Simulation summary

Compound	Space group	Case	Theory	Remark	Result
Sc3Se2S2	C2/m	-2% uniaxial strain along [010]	PBEsol	-	density of states within about 0.2 eV of the Fermi level 0.453 states/eV per atom; energy relative to the unstrained cell 2.943 meV/atom; uniaxial stress, positive in tension -2.112 GPa
NbMoS2Se2	R3m	-	rev-vdW-DF2	-	density of states within about 0.2 eV of the Fermi level 0.484 states/eV per atom
Mo2S3	P2_1/m	ε_biax = +2.25% in the (001) plane, all other strains zero	PBEsol	doubtful: the average over energy may be far from the value at the Fermi level itself, and can even change the other way	density of states within about 0.2 eV of the Fermi level 0.428 states/eV per atom
Al4Fe3Mn2	P-3m1	at a pressure of 4 GPa	mBEEF	doubtful: the cells may be in different spin or electronic states, so their differences needn't come from the stated change	density of states within about 0.2 eV of the Fermi level 0.531 states/eV per atom; spin polarisation near the Fermi level -25.31 %; largest spin moment on one atom 2.805 μB